Formula  Symmetry  Case  Method  Result
Ba3In2Bi4  C2/m  -  DFT (r2SCAN)  lattice constant a 18.01 Å; lattice constant b 4.922 Å; lattice constant c 8.403 Å; density 6.955 g/cm³; mean distance to the nearest neighbour 3.206 Å; β of the conventional cell 108.7 °
UV₂O₆ (uranium vanadium oxide)  P3̄1m  Ga_V center, on 1 of 6 sublattice sites  DFT (PBEsol)  lattice constant a 4.948 Å; lattice constant c 4.764 Å; mean distance from the doped site to its 6 nearest neighbours 1.984 Å; change in volume per atom -0.063 %
K2CuSb  Cmcm  Na substituting for K, 1 in 16  DFT (r2SCAN)  lattice constant a 10.47 Å; lattice constant b 7.963 Å; lattice constant c 6.144 Å; mean distance from the doped site to its 15 nearest neighbours 3.800 Å; change in volume per atom -1.560 %
In₃P₂As  Pmm2  -  DFT (r2SCAN)  lattice constant a 4.224 Å; lattice constant b 12.68 Å; lattice constant c 5.966 Å